Computed values

r2SCAN-D4//ωB97X-D3(BJ) predicts that the gas-phase dissociative electron attachment e⁻ + TiFCl3 → TiFCl2 + Cl⁻ (remark: not checked against measurements) has an Eth (thermochemical, 0 K) of 0.64 eV.
r2SCAN meta-GGA predicts that Pd on Re's site at the I2 stacking fault on (0001) in Re in P63/mmc (remark: this method missed its lab check) has a change in fault energy per 1% of sites, estimated for a dilute random solid solution of 14.0 mJ/m².